Simulation summary

bixbyite diindium trioxide, Fe(In) center, S6-symmetric In site, charge +2, 3 unpaired electrons, no free-carrier scattering, 1e20 defects/cm³; HSE06 (partly with r2SCAN force constants) + T-matrix and Boltzmann transport (remark: the same calculation in r2SCAN missed its lab check on dopants that give free carriers; the defect's scattering is probably a little low; leaves out scattering by the defect's spin or reorientation; the change in the bonds probably reaches beyond the atoms calculated); κ_L (300 K, defect IFC perturbation only) 11.6 W m⁻¹ K⁻¹
4H-SiC [P63mc], Ni on C's site, 4H polytype, quasi-cubic (k) C site, neutral, averaged over directions; PBEsol (partly with r2SCAN force constants) + T-matrix and Boltzmann transport (remark: the same calculation in r2SCAN missed its lab check; from a small supercell, whose images affect the defect strongly); lattice contribution to the thermal conductivity at 300 K with 1 × 10¹⁷ defects per cm³ 418 W m⁻¹ K⁻¹; 300 K lattice thermal conductivity at a defect density of 1E18 cm-3 373 W m⁻¹ K⁻¹; phonon contribution to the thermal conductivity at 300 K with 1 × 10¹⁹ defects per cm³ 255 W m⁻¹ K⁻¹; lattice thermal conductivity at 300 K for a defect concentration of 1 × 10²⁰ cm⁻³ 113 W m⁻¹ K⁻¹
indium monoarsenide (InAs), S(As) center, charge +1, no free-carrier scattering, 1e20 defects/cm³; r2SCAN + T-matrix and Boltzmann transport (remark: this method missed its lab check on dopants that give free carriers; the defect's scattering is probably a little low; the host's gap nearly or wholly closes in this functional); lattice thermal conductivity at 300 K with a boundary scattering length of 20 nm 3.10 W m⁻¹ K⁻¹; lattice thermal conductivity at 300 K with a boundary scattering length of 100 nm 6.76 W m⁻¹ K⁻¹; lattice thermal conductivity at 300 K with a boundary scattering length of 1000 nm 13.7 W m⁻¹ K⁻¹
rhombohedral IGZO (ZnInGaO₄) [R3m], Fe(In) center, ordered model, neutral, 5 unpaired electrons, 1e20 defects/cm³, averaged over directions; PBEsol (partly with r2SCAN force constants) + T-matrix and Boltzmann transport (remark: the same calculation in r2SCAN missed its lab check; leaves out scattering by the defect's spin or reorientation; the real, disordered material conducts heat much less well); lattice thermal conductivity at 300 K with a boundary scattering length of 20 nm 5.26 W m⁻¹ K⁻¹; lattice thermal conductivity at 300 K with a boundary scattering length of 100 nm 9.28 W m⁻¹ K⁻¹; lattice thermal conductivity at 300 K with a boundary scattering length of 1000 nm 15.7 W m⁻¹ K⁻¹
aluminium nitride (AlN), Taᵢ center, charge +5, no free-carrier scattering, 1e20 defects/cm³; HSE06 (partly with r2SCAN force constants) + T-matrix and Boltzmann transport (remark: the same calculation in r2SCAN missed its lab check on dopants that give free carriers; the defect's scattering is probably a little low); phonon thermal conductivity normal to the c-axis at 300 K 72.3 W m⁻¹ K⁻¹; κ_L ∥ c at 300 K 68.4 W m⁻¹ K⁻¹
indium monophosphide (InP), Li(In) center, charge -2, no free-carrier scattering, 1e20 defects/cm³; r2SCAN + T-matrix and Boltzmann transport (remark: this method missed its lab check on dopants that give free carriers; the defect's scattering is probably a little low; the change in the bonds probably reaches beyond the atoms calculated); lattice thermal conductivity at 300 K with a boundary scattering length of 20 nm 3.47 W m⁻¹ K⁻¹; lattice thermal conductivity at 300 K with a boundary scattering length of 100 nm 7.06 W m⁻¹ K⁻¹; lattice thermal conductivity at 300 K with a boundary scattering length of 1000 nm 13.5 W m⁻¹ K⁻¹
diamond cubic Si [Fd-3m], Se on Si's site, charge +2, no free-carrier scattering, 1e20 defects/cm³; HSE06 (partly with r2SCAN force constants) + T-matrix and Boltzmann transport (remark: the same calculation in r2SCAN missed its lab check on dopants that give free carriers; from a small supercell, whose images affect the defect strongly); lattice thermal conductivity at 300 K with defect scattering from the mass difference only 104 W m⁻¹ K⁻¹; κ_L (300 K, defect IFC perturbation only) 140 W m⁻¹ K⁻¹
beta-Si3N4 [P63/m], Li on Si's site, charge -3, no free-carrier scattering, averaged over directions; r2SCAN + T-matrix and Boltzmann transport (remark: this method missed its lab check on dopants that give free carriers; the defect's scattering is probably a little low; this method makes the pure crystal's conductivity far too high); lattice contribution to the thermal conductivity at 300 K with 1 × 10¹⁷ defects per cm³ 205 W m⁻¹ K⁻¹; 300 K lattice thermal conductivity at a defect density of 1E18 cm-3 202 W m⁻¹ K⁻¹; phonon contribution to the thermal conductivity at 300 K with 1 × 10¹⁹ defects per cm³ 179 W m⁻¹ K⁻¹; lattice thermal conductivity at 300 K for a defect concentration of 1 × 10²⁰ cm⁻³ 106 W m⁻¹ K⁻¹; κ_ph (T = 300 K, n_def = 1 × 10²¹ cm⁻³) 41.6 W m⁻¹ K⁻¹
rutile tin(IV) oxide [P4₂/mnm], Ni(Sn) center, neutral, 1e20 defects/cm³; HSE06 (partly with r2SCAN force constants) + T-matrix and Boltzmann transport (remark: the same calculation in r2SCAN missed its lab check); phonon thermal conductivity normal to the c-axis at 300 K 35.0 W m⁻¹ K⁻¹; κ_L ∥ c at 300 K 49.8 W m⁻¹ K⁻¹
zinc monoxide (ZnO), P(Zn) center, charge +3, no free-carrier scattering, averaged over directions; PBEsol (partly with r2SCAN force constants) + T-matrix and Boltzmann transport (remark: the same calculation in r2SCAN missed its lab check on dopants that give free carriers; the defect's scattering is probably a little low); lattice contribution to the thermal conductivity at 300 K with 1 × 10¹⁷ defects per cm³ 46.3 W m⁻¹ K⁻¹; 300 K lattice thermal conductivity at a defect density of 1E18 cm-3 45.3 W m⁻¹ K⁻¹; phonon contribution to the thermal conductivity at 300 K with 1 × 10¹⁹ defects per cm³ 38.9 W m⁻¹ K⁻¹; lattice thermal conductivity at 300 K for a defect concentration of 1 × 10²⁰ cm⁻³ 22.3 W m⁻¹ K⁻¹; κ_ph (T = 300 K, n_def = 1 × 10²¹ cm⁻³) 8.65 W m⁻¹ K⁻¹
diamond (carbon), Ni(C) center, charge -1, 3 unpaired electrons, no free-carrier scattering; HSE06 (partly with r2SCAN force constants) + T-matrix and Boltzmann transport (remark: the same calculation in r2SCAN missed its lab check on dopants that give free carriers; leaves out scattering by the defect's spin or reorientation; rough, as it's largely extrapolated to long waves; from a small supercell, whose images affect the defect strongly); κ_ph (T = 300 K, n_def = 1 × 10²¹ cm⁻³) 208 W m⁻¹ K⁻¹
monoclinic hafnium(IV) oxide [P2₁/c], O vacancy, fourfold O site, neutral, averaged over directions; r2SCAN + T-matrix and Boltzmann transport (remark: this method missed its lab check; the host's anharmonic force constants fit less well than usual; a lower structure may have been missed; this charge state may not be the stable one); lattice contribution to the thermal conductivity at 300 K with 1 × 10¹⁷ defects per cm³ 13.0 W m⁻¹ K⁻¹; 300 K lattice thermal conductivity at a defect density of 1E18 cm-3 13.0 W m⁻¹ K⁻¹; phonon contribution to the thermal conductivity at 300 K with 1 × 10¹⁹ defects per cm³ 13.0 W m⁻¹ K⁻¹; lattice thermal conductivity at 300 K for a defect concentration of 1 × 10²⁰ cm⁻³ 12.3 W m⁻¹ K⁻¹; κ_ph (T = 300 K, n_def = 1 × 10²¹ cm⁻³) 8.98 W m⁻¹ K⁻¹
monoclinic ZrO2 [P21/c], vacancy on Zr's site, charge -4, no free-carrier scattering, averaged over directions; r2SCAN + T-matrix and Boltzmann transport (remark: this method missed its lab check on dopants that give free carriers; the defect's scattering is probably a little low; the change in the bonds probably reaches beyond the atoms calculated; the host's anharmonic force constants fit less well than usual; a lower structure may have been missed; this charge state may not be the stable one); lattice contribution to the thermal conductivity at 300 K with 1 × 10¹⁷ defects per cm³ 10.8 W m⁻¹ K⁻¹; 300 K lattice thermal conductivity at a defect density of 1E18 cm-3 10.7 W m⁻¹ K⁻¹; phonon contribution to the thermal conductivity at 300 K with 1 × 10¹⁹ defects per cm³ 10.1 W m⁻¹ K⁻¹; lattice thermal conductivity at 300 K for a defect concentration of 1 × 10²⁰ cm⁻³ 7.13 W m⁻¹ K⁻¹; κ_ph (T = 300 K, n_def = 1 × 10²¹ cm⁻³) 3.21 W m⁻¹ K⁻¹
zinc-blende boron monophosphide [F4̄3m], Ti(B) center, charge +1, Ti relaxed off the site, no free-carrier scattering; HSE06 (partly with r2SCAN force constants) + T-matrix and Boltzmann transport (remark: the same calculation in r2SCAN missed its lab check on dopants that give free carriers; from a small supercell, whose images affect the defect strongly); lattice contribution to the thermal conductivity at 300 K with 1 × 10¹⁷ defects per cm³ 530 W m⁻¹ K⁻¹; 300 K lattice thermal conductivity at a defect density of 1E18 cm-3 492 W m⁻¹ K⁻¹; phonon contribution to the thermal conductivity at 300 K with 1 × 10¹⁹ defects per cm³ 347 W m⁻¹ K⁻¹; lattice thermal conductivity at 300 K for a defect concentration of 1 × 10²⁰ cm⁻³ 159 W m⁻¹ K⁻¹; κ_ph (T = 300 K, n_def = 1 × 10²¹ cm⁻³) 55.8 W m⁻¹ K⁻¹
cubic boron monoarsenide [F4̄3m], Taᵢ center, charge +1, no free-carrier scattering, 1e20 defects/cm³; r2SCAN + T-matrix and Boltzmann transport (remark: this method missed its lab check on dopants that give free carriers); lattice thermal conductivity at 300 K with a boundary scattering length of 20 nm 13.0 W m⁻¹ K⁻¹; lattice thermal conductivity at 300 K with a boundary scattering length of 100 nm 23.1 W m⁻¹ K⁻¹; lattice thermal conductivity at 300 K with a boundary scattering length of 1000 nm 32.3 W m⁻¹ K⁻¹
α-aluminum(III) oxide, N(O) center, neutral, 1 unpaired electron, averaged over directions; PBEsol (partly with r2SCAN force constants) + T-matrix and Boltzmann transport (remark: the same calculation in r2SCAN missed its lab check; leaves out scattering by the defect's spin or reorientation); lattice contribution to the thermal conductivity at 300 K with 1 × 10¹⁷ defects per cm³ 36.5 W m⁻¹ K⁻¹; 300 K lattice thermal conductivity at a defect density of 1E18 cm-3 36.4 W m⁻¹ K⁻¹; phonon contribution to the thermal conductivity at 300 K with 1 × 10¹⁹ defects per cm³ 36.3 W m⁻¹ K⁻¹; lattice thermal conductivity at 300 K for a defect concentration of 1 × 10²⁰ cm⁻³ 35.3 W m⁻¹ K⁻¹; κ_ph (T = 300 K, n_def = 1 × 10²¹ cm⁻³) 29.3 W m⁻¹ K⁻¹
magnesium monoxide (MgO), C(O) center, charge +4, C relaxed off the site, like an interstitial beside a vacancy, no free-carrier scattering, 1e20 defects/cm³; r2SCAN + T-matrix and Boltzmann transport (remark: this method missed its lab check on dopants that give free carriers); lattice thermal conductivity at 300 K with defect scattering from the mass difference only 53.5 W m⁻¹ K⁻¹
zinc-blende Ge₀.₅Si₀.₅ [F4̄3m], Er(Si) center, ordered model, charge -1, Er relaxed off the site, no free-carrier scattering; r2SCAN + T-matrix and Boltzmann transport (remark: this method missed its lab check on dopants that give free carriers; the real, disordered material conducts heat much less well; rough, as an atom is too loosely held to be harmonic); lattice contribution to the thermal conductivity at 300 K with 1 × 10¹⁷ defects per cm³ 125 W m⁻¹ K⁻¹; 300 K lattice thermal conductivity at a defect density of 1E18 cm-3 112 W m⁻¹ K⁻¹; phonon contribution to the thermal conductivity at 300 K with 1 × 10¹⁹ defects per cm³ 68.2 W m⁻¹ K⁻¹; lattice thermal conductivity at 300 K for a defect concentration of 1 × 10²⁰ cm⁻³ 23.1 W m⁻¹ K⁻¹
gallium mononitride (GaN), P(Ga) center, charge +2, no free-carrier scattering, 1e20 defects/cm³, averaged over directions; PBEsol (partly with r2SCAN force constants) + T-matrix and Boltzmann transport (remark: the same calculation in r2SCAN missed its lab check on dopants that give free carriers); lattice thermal conductivity at 300 K with defect scattering from the mass difference only 170 W m⁻¹ K⁻¹
zinc-blende aluminum monophosphide, O(P) center, charge -1, O relaxed off the site, no free-carrier scattering, 1e20 defects/cm³; r2SCAN + T-matrix and Boltzmann transport (remark: this method missed its lab check on dopants that give free carriers); lattice thermal conductivity at 300 K with defect scattering from the mass difference only 94.6 W m⁻¹ K⁻¹
wurtzite BeO [P63mc], Hf on Be's site, charge +2, no free-carrier scattering, 1e20 defects/cm³; HSE06 (partly with r2SCAN force constants) + T-matrix and Boltzmann transport (remark: the same calculation in r2SCAN missed its lab check on dopants that give free carriers; the defect's scattering is probably a little low; rough, as a distortion around the defect is nearly unstable); phonon thermal conductivity normal to the c-axis at 300 K 123 W m⁻¹ K⁻¹; κ_L ∥ c at 300 K 133 W m⁻¹ K⁻¹
c-boron nitride, Cᵢ center, charge +1, 1 unpaired electron, no free-carrier scattering, 1e20 defects/cm³; r2SCAN + T-matrix and Boltzmann transport (remark: this method missed its lab check on dopants that give free carriers; the defect's scattering is probably a little low; leaves out scattering by the defect's spin or reorientation); lattice thermal conductivity at 300 K with a boundary scattering length of 20 nm 53.7 W m⁻¹ K⁻¹; lattice thermal conductivity at 300 K with a boundary scattering length of 100 nm 125 W m⁻¹ K⁻¹; lattice thermal conductivity at 300 K with a boundary scattering length of 1000 nm 228 W m⁻¹ K⁻¹
germanium (Ge), Cu(Ge) center, charge -3, no free-carrier scattering; HSE06 (partly with r2SCAN force constants) + T-matrix and Boltzmann transport (remark: the same calculation in r2SCAN missed its lab check on dopants that give free carriers; from a small supercell, whose images affect the defect strongly); lattice contribution to the thermal conductivity at 300 K with 1 × 10¹⁷ defects per cm³ 66.4 W m⁻¹ K⁻¹; 300 K lattice thermal conductivity at a defect density of 1E18 cm-3 65.7 W m⁻¹ K⁻¹; phonon contribution to the thermal conductivity at 300 K with 1 × 10¹⁹ defects per cm³ 60.1 W m⁻¹ K⁻¹; lattice thermal conductivity at 300 K for a defect concentration of 1 × 10²⁰ cm⁻³ 41.0 W m⁻¹ K⁻¹; κ_ph (T = 300 K, n_def = 1 × 10²¹ cm⁻³) 17.8 W m⁻¹ K⁻¹
α-gallium sesquioxide, Sb(Ga) center, neutral, 1e20 defects/cm³, averaged over directions; HSE06 (partly with r2SCAN force constants) + T-matrix and Boltzmann transport (remark: the same calculation in r2SCAN missed its lab check); lattice thermal conductivity at 300 K with defect scattering from the mass difference only 14.1 W m⁻¹ K⁻¹; κ_L (300 K, defect IFC perturbation only) 13.2 W m⁻¹ K⁻¹